First-principles data

Q: What does one-shot HSE06 on r²SCAN+rVV10 orbitals and geometries give for an isolated slab with 2 metal-atom layers built from bulk ferroelectric Pca21 HfO2 in the (100) orientation (polar axis ∥ c, adsorbate-free) (remark: not checked against measurements)?
A: The energy of the crystal that it was cut from relative to the bulk monoclinic (P21/c) phase is 71.9 meV per cation.